Calculated properties

Task: estimate the HSE06 result for copper zinc silicon sulfide (Cu₂ZnSiS₄) in No. 31 (+1.5% uniaxial strain parallel to [001]).
Answer: calculated band gap 2.67 eV
Measurements on unstrained Cu2ZnSiS4 (wurtz-stannite, Pmn21) find a band gap of 2.97 eV (300 K, indirect).

Q: What does WC give for MoZr₂Ge₂Si₄ in No. 5 (P = 6 GPa)?
A: The calculated band gap is 0.00 eV.

Q: What does revPBE0 give for LuHBrI in No. 164 (P3̄m1 atomic arrangement with 15% mixed pairs)?
A: The calculated band gap is 4.71 eV.

Task: estimate the HSEsol result for Al₂CuIr in No. 67.
Answer: calculated band gap 0.00 eV